Calculated properties

Formula, Space group, Case, Theory, Remark, Result
(11-20) MgScAlO4 surface, "R3m, rhombohedral", 8.1 Å film, optB88-vdW, doubtful: it includes the strain energy of another functional's geometry, surface energy per unit area 1.59 J m⁻²
Sr4TeS3, "Pm-3m, cubic", -, r2SCAN0, doubtful: it includes the strain energy of another functional's geometry, "E_mix (ref. SrTe and SrS, both Fm-3m) 88.14 meV per atom"
LaIr2Si2, I4/mmm, "(100) surface, 8.3 Å film", GGA-PBE, -, mean distance to the closest neighbouring atom 2.512 Å; geometric slab thickness excluding atomic radii 6.843 Å; smallest interatomic separation 2.315 Å
AuCd3, Pm-3m, "(111) surface, 4.9 Å film", GGA-PBEsol, -, electron work function 4.19 eV